## Hf₃YN₄ in P6₃/mmc
r2SCAN results
magnetic moment per atom: 0.0 μB per atom

## AgIr₂P₂Br in I4/mmm
r2SCAN results
E_f: -0.5 eV/atom

## Sn₃Mo₄Ti₄CaB₁₂ in P3̄m1
PBEsol results
magnetic moment per atom: 0.0 μB per atom

## Pd4Hg5Sb in Cmmm, (151) surface
r2SCAN results
remark: perhaps lowered by a distortion
surface energy σ: 0.5 J/m²

## stannite Cu2CdGeSe4 in I-42m
HSE06 results
calculated band gap: 0.9 eV
measured: band gap = 1.2 eV (α, stannite type)

## Mg₂Li₄GeSi₃Te₄Se₈ in P1
r2SCANh results
average volume per atom: 27 Å³ per atom

## W₃TiKSi₈N₁₆ in P6̄m2
r2SCAN+rVV10 results
weighted surface energy γ̄ (Wulff shape): 0.88 J/m²
fraction of the Wulff shape covered by the predominant {hkl} family: 76 %
flatness of the minimum-surface-energy crystal shape: 6.61
elongation of the equilibrium crystal shape: 1
degree of sphericity of the equilibrium crystal habit: 0.55
formation energy of a 5 nm nanoparticle: -1.067 eV/atom

## ThCo₂PrLaSrO₈ in P4mm
r2SCAN+U results
volumetric mass density: 7.05 g/cm^3
ΔE vs. competing phases: 27 meV/atom